Computed values

fluorinated α-Al2O3(0001), with 5.1 terminal F and 5.1 bridging F per nm², surface Al atom (bonded to 2 F and 2 O; 1.6 Å below the surface's top heavy atom; one of 7 alike) by PBEsol ΔSCF on r2SCAN+rVV10 geometries (remark: its lab check passed, but had no case like this; its calibration, in a metal, may not carry over) → Al 2p3/2 photoelectron peak position on a vacuum-referenced binding-energy scale calibrated with one experimental line 82.52 eV
clean Al(111) surface, surface Al atom (bonded to 10 Al, and to Mo of the adsorbate; 2.2 Å below the adsorbate-free surface's top heavy atom) beside the adsorbed product of the step MoO2Cl* → MoO2* + Cl* (earlier: MoO2Cl2 dissociates at its bond to Cl), coverage 0.91 × 10¹⁴ cm⁻² by r2SCAN ΔSCF on r2SCAN+rVV10 geometries (remark: its lab check passed, but had no case like this; the product may have lower forms) → Al 2p3/2 core-level binding energy (CLBE, Fermi-level reference, aligned to one measured peak) 72.52 eV, binding energy offset of the aluminum 2p3/2 photoemission peak from the substrate's own peak -0.13 eV, initial-state part of BE(Al 2p3/2) − BE(substrate Al 2p3/2) -0.19 eV, screening component of the substrate-referenced aluminum 2p3/2 binding-energy shift 0.06 eV
bare AlN(10-10) surface, surface Al atom (bonded to 3 N, and to Cl of the adsorbate; 0.1 Å above the adsorbate-free surface's top heavy atom) beside reacted SiCl4 (split into Cl3Si (on Al and N) and Cl (on Al)), coverage 1.08 × 10¹⁴ cm⁻² by r2SCAN ΔSCF on r2SCAN+rVV10 geometries (remark: its lab check passed, but had no case like this; its calibration, in a metal, may not carry over; other products may be lower) → Al 2p3/2 core-level binding energy (CLBE, from the surface's pre-adsorption vacuum level, aligned to one measured peak) 78.73 eV
bare RuAl(110), surface Al atom (bonded to 6 Ru and 3 Al, and to 2 C of the adsorbate; 0.3 Å below the adsorbate-free surface's top heavy atom) beside intact adsorbed NiCp2, coverage 1.00 per nm² by PBEsol ΔSCF on r2SCAN+rVV10 geometries (remark: its lab check passed, but had no case like this; partly dissociated, with a bond stretched by over 18%; its calibration, in a metal, may not carry over) → Al 2p3/2 core-level binding energy (CLBE, Fermi-level reference, aligned to one measured peak) 71.94 eV